Simulation summary

MgSe2 [C2/m] by SevenNet-0 (machine-learned potential) => volume 24.5 Å3/atom
RuAl7 [Fmmm] by r²SCAN+SOC => volume 15.0 Å3/atom
SrCa2O3 [P-3m1] by r2SCAN => volume 15.0 Å3/atom
CdAlSbSe [R3m] by LDA => volume 27.5 Å3/atom
Nb3Mo2Rh [P4/mmm] by PBEsol => volume 16.1 Å3/atom
Ba3SnS4 [Pmm2], external pressure of 4 GPa by PET-OMAD-S (machine-learned potential) => volume 26.8 Å3/atom
ordered Ga0.5Al0.5P [R3m], external pressure of 4.5 GPa by SevenNet-l3i5 (machine-learned potential) => volume 19.8 Å3/atom
ordered Ge0.125Si0.875 [I-42m], (001) plane strained biaxially by +2% by LDA => volume 20.5 Å3/atom